First-principles data

| Formula | Case | Theory | Remark | Result |
|---|---|---|---|---|
| zinc-blende ZnS | vacancy–Al defect pair (V_S–Al_Zn), energetically preferred configuration in each charge state | HSE06 | the pair may not be bound; not checked against measurements | Fermi level above EV at which the stable charge state changes between +1 and -1, for a hydrostatic volume change of -1.5% 2.534 eV; Fermi level above EV at which the stable charge state changes between +1 and -1, for a hydrostatic volume change of +1.5% 2.613 eV; thermodynamic transition level +1/-1 above the valence band edge for -2% biaxial strain on (001), in the most stable defect orientation 2.399 eV; thermodynamic transition level +1/-1 above the valence band edge for +2% biaxial strain on (001), in the most stable defect orientation 2.501 eV; ε(+1/-1) − E_VBM for the lowest-energy orientation under [110] uniaxial stress at -1% strain 2.522 eV; ε(+1/-1) − E_VBM for the lowest-energy orientation under [110] uniaxial stress at +1% strain 2.544 eV |
| alpha-quartz SiO₂ | Zr–C defect pair (Zr_Si–C_Si), energetically preferred configuration in each charge state | HSE06 | the supercell may bias an open shell's anisotropy; not checked against measurements | Fermi level above EV at which the stable charge state changes between +1 and 0, for a hydrostatic volume change of -1.5% 1.268 eV; Fermi level above EV at which the stable charge state changes between +1 and 0, for a hydrostatic volume change of +1.5% 1.410 eV; CTL (+1/0) referenced to the valence band edge, -2% in-plane biaxial strain on (001) 1.139 eV; ε(+1/0) − E_VBM for the lowest-energy orientation under [100] uniaxial stress at -1% strain 1.230 eV; ε(+1/0) − E_VBM for the lowest-energy orientation under [100] uniaxial stress at +1% strain 1.342 eV |
| monoclinic HfO₂ | Li–Sc defect pair (Liᵢ–Sc_Hf), energetically preferred configuration in each charge state | HSE06 | the supercell may bias an open shell's anisotropy; not checked against measurements | Fermi level above EV at which the stable charge state changes between +1 and 0, for a hydrostatic volume change of -1.5% 0.342 eV; Fermi level above EV at which the stable charge state changes between +1 and 0, for a hydrostatic volume change of +1.5% 0.343 eV; CTL (+1/0) referenced to the valence band edge, -2% in-plane biaxial strain on (001) 0.377 eV; CTL (+1/0) referenced to the valence band edge, +2% in-plane biaxial strain on (001) 0.328 eV; CTL (+1/0) referenced to the valence band edge at -1% strain, uniaxial loading along [100] 0.358 eV; CTL (+1/0) referenced to the valence band edge at +1% strain, uniaxial loading along [100] 0.308 eV |
| monoclinic Ga₂O₃ | H–Zn defect pair (Hᵢ–Zn_Ga), energetically preferred configuration in each charge state | HSE06 | the supercell may bias an open shell's anisotropy; not checked against measurements | Fermi level above EV at which the stable charge state changes between +1 and 0, for a hydrostatic volume change of -1.5% 0.647 eV; Fermi level above EV at which the stable charge state changes between +1 and 0, for a hydrostatic volume change of +1.5% 0.702 eV; CTL (+1/0) referenced to the valence band edge, -2% in-plane biaxial strain on (001) 0.574 eV; CTL (+1/0) referenced to the valence band edge, +2% in-plane biaxial strain on (001) 0.710 eV; CTL (+1/0) referenced to the valence band edge at -1% strain, uniaxial loading along [100] 0.636 eV; CTL (+1/0) referenced to the valence band edge at +1% strain, uniaxial loading along [100] 0.713 eV |